{"formula": "cubic yttria", "case": "F–Hf complex (F_O–Hf_Y), charge -2, spin 1, on the Y site with 6 O at a mean 2.28 Å, about C1 symmetry, nucleus: Y with 5 O at 2.23 to 2.38 Å, with the most spin", "xc": "PBEsol on HSE06 geometries", "remark": "hardly checked against measurements for such a metal; the orbital term is left out, and may be large; the isotropic part lacks core polarization", "⁸⁹Y isotropic hyperfine coupling constant [MHz]": -19.9, "A_dip(⁸⁹Y) (A∥ = A_iso + 2A_dip) [MHz]": -1.92}